Calculated properties

1. subsurface interstitial O under the Pd(111) surface, the most weakly bound atom of an adsorbed layer of 15.1 O atoms/nm² (9 per cell), with the others left on the surface, most stable site 2.15 to 4.3 Å deep: rev-vdW-DF2 (remark: metastable, as a structure with a displaced host atom lies over 1 eV lower) greatest distance moved by a host atom under the combined influence of the cell's O atoms 0.47 Å, lattice distortion energy of the host per cell, induced by all O atoms together 1.32 eV
2. hydrogen interstitial in the subsurface region of W(110), H coverage 10.5 atoms/nm² (6 per cell), most weakly bound atom at its most stable subsurface site within 2.15 Å of the surface, the rest staying adsorbed: rev-vdW-DF2 greatest distance moved by a host atom under the combined influence of the cell's H atoms 0.17 Å, lattice distortion energy of the host per cell, induced by all H atoms together 0.46 eV
3. chlorine interstitial in the subsurface region of Ta(110), 1.6 × 10¹⁴ Cl atoms/cm², most stable position in the 2.15–4.3 Å depth range: rev-vdW-DF2 maximum host-atom displacement 0.73 Å, elastic energy of the host crystal 2.56 eV
4. nitrogen interstitial in the subsurface region of Ru(10-11), weakest-bound N at 4.5 atoms/nm² (3/cell), most stable site at 2.15–4.3 Å depth, others still adsorbed: rev-vdW-DF2 greatest distance moved by a host atom under the combined influence of the cell's N atoms 0.19 Å, lattice distortion energy of the host per cell, induced by all N atoms together 1.04 eV